r2SCAN run on AlSc3B2N6 [Amm2, #38], on the lattice of Ga3AlB2N6 finished: theoretical energy gap = 0.0 eV
WC run on TaNbTi2Si4 [Pmmm, #47], +1.6% biaxial strain in the (010) plane finished: theoretical energy gap = 0.0 eV
revPBE+D3(BJ) run on rhombohedral Bi [R-3m, #166] finished: theoretical energy gap = 0.0 eV; vs experiment: smallest direct gap 0.01 eV (semimetal, gap at L point, approximate)
rVV10 run on MnSbS3 [R-3], -0.8% biaxial strain in the (0001) plane finished: theoretical energy gap = 0.4 eV
PBE+rVV10L run on Mo4S3Te5 [Pm, #6] finished: theoretical energy gap = 0.5 eV
WC run on W4S7Se [Cm, #8] finished: theoretical energy gap = 0.8 eV
mBJ run on CsAgO [I4/mmm], started as I4/m finished: theoretical energy gap = 2.6 eV
r2SCAN run on In4P3As [R-3m], -2.4% biaxial strain in the (10-10) plane, other dimensions held finished: theoretical energy gap = 0.0 eV
PBEsol run on Al2KRbCl8 [Cmmm, #65] finished: theoretical energy gap = 3.7 eV
r2SCAN run on Ru3Si2 [P-6m2, #187] finished: theoretical energy gap = 0.0 eV
r2SCAN run on ZnGaInO4 [R3m, #160], +1.5% biaxial strain in the (0001) plane finished: theoretical energy gap = 1.8 eV; vs experiment: unstrained ZnGaInO4 (R-3m): band gap 3.5 eV (single crystal)
WC run on InNi2Ag3 [P-6m2, #187] finished: theoretical energy gap = 0.0 eV
PBE+D3(BJ) run on AlAsO4 [P3221], on the lattice of AlPO4 finished: theoretical energy gap = 3.8 eV
PBEsol run on Ga2PAs [Cm, #8] finished: theoretical energy gap = 1.0 eV; vs experiment: GaP0.5As0.5 (alloy, F-43m): band gap 2.05 eV
PBEsol run on ZnSnSSe [P4/mmm, #123], on the lattice of PbZnSSe finished: theoretical energy gap = 0.0 eV
LDA run on Cu2Cs2Cl3Br3 [Cm, #8], +1.6% uniaxial strain along [010], other dimensions held finished: theoretical energy gap = 0.0 eV